DFT results

At the optB88-vdW level, hexagonal gallium aluminum phosphide Ga2AlP3 [P63mc] shows an effective mass of electrons of 0.32 m₀.
At the r²SCAN+rVV10 level, Ba2ZrTiO6 [P4/mmm] (+2% uniaxial strain along [001]) (remark: doubtful) shows an effective mass of electrons of 0.73 m₀.
At the PBE level, hexagonal lutetium gallium oxide LuGaO3 [P63/mmc] (+2.25% shear strain between [0001] and [11-20]) shows an effective mass of electrons of 0.31 m₀.
According to PBE, hexagonal MoSeTe [P-6m2] has an effective mass of electrons of 0.72 m₀.
According to r²SCAN+D3(BJ)-ATM, cubic cesium tin fluoride Cs2SnF6 [Fm-3m] has an effective mass of electrons of 0.69 m₀.
At the r²SCAN level, ferroelectric LiTaO3 [R3c] (+1.5% uniaxial strain along [11-20], other dimensions held) shows an effective mass of electrons of 0.97 m₀.
At the r²SCAN level, a two-dimensional crystal of platinum selenide PtSe2 shows an effective mass of electrons of 0.31 m₀.
At the SCAN level, tetragonal potassium scandium fluoride KScF4 [I-4m2] shows an effective mass of electrons of 2.71 m₀.
According to AM05, tetragonal lithium titanium tungsten oxide Li2TiWO6 [P4/m] (on the lattice of Li2SnWO6) has an effective mass of electrons of 0.48 m₀.
According to GFN1-xTB (tight binding), gamma-Si3N4 [Fd-3m] has an effective mass of electrons of 1.06 m₀. When Si3N4 (amorphous) is measured, the electron mass is 0.5 m_e (film, approximate value).
At the SCAN level, rhombohedral indium chromium oxide In6CrO12 [R-3] (remark: doubtful) shows an effective mass of electrons of 2.06 m₀.
According to GLLB-SC, Sn5O6 [P21/c] has an effective mass of electrons of 0.64 m₀.
According to PBE, monoclinic Mg5Se2Te3 [Cm] has an effective mass of electrons of 0.18 m₀.
At the PW91 level, KLiTaNbO6 [R3] shows an effective mass of electrons of 0.94 m₀.
According to PBEsol, monoclinic indium gallium nitride InGaN2 [Cm] has an effective mass of electrons of 0.06 m₀.
According to GLLB-SC, HfSiO4 [P-421m] (at 5 GPa) has an effective mass of electrons of 2.29 m₀.
According to TASK, K2CuSb [Cmcm] has an effective mass of electrons of 0.49 m₀.
At the LAK level, tetragonal K2BaGeO4 [I-4] shows an effective mass of electrons of 0.43 m₀.
At the AM05 level, rhombohedral Ag3AsO3 [R3c] (-1% biaxial strain in the (0001) plane) shows an effective mass of electrons of 1.09 m₀.
At the PBE+D3(BJ) level, orthorhombic LiCH3O3 [Pna21] (-1.5% biaxial strain in the (001) plane) shows an effective mass of electrons of 2.86 m₀.
According to PBEsol, Mg2CrSeO8 [Amm2] (remark: doubtful) has an effective mass of electrons of 2.77 m₀.
At the PBEsol level, orthorhombic TlSbI4 [Cmmm] shows an effective mass of electrons of 0.26 m₀.
At the PBEsol level, monoclinic scandium indium nitride Sc3In2N5 [C2/m] (remark: doubtful: the differences between the cells may be largely numerical noise or rounding) shows an effective mass of electrons of 0.50 m₀.
At the MS2 level, cubic perovskite BaTiO3 (+3.6% shear strain between [001] and [110]) shows an effective mass of electrons of 0.61 m₀. In the lab, unstrained BaTiO3 (P4mm) shows an electron mass of 6.5 m_e.